KSrB5O9 [P21/c]; r²SCAN; shear modulus: 25.7 GPa; Young's modulus: 65.5 GPa; Poisson ratio: 0.27; density: 2.85 g/cm³; hydrostatic bulk modulus: 44.7 GPa; universal anisotropy index: 1.3
orthorhombic Ba1 Pt5 Si2 [Immm]; r²SCAN; width of hyperbolic range: 0.00 eV; mean interband ε2 from 800 to 2500 nm: 36
orthorhombic Cr1 Mg1 O6 Si2 [Pbca]; r2SCAN+U; mean electron mass: 19.00 electron masses
orthorhombic Rh1 Zr2 [Pnma]; r²SCAN; absorption of a small sphere in water (400 to 700 nm): 13 μm²/μm³; absorption of a small sphere in water (700 to 1350 nm): 4.9 μm²/μm³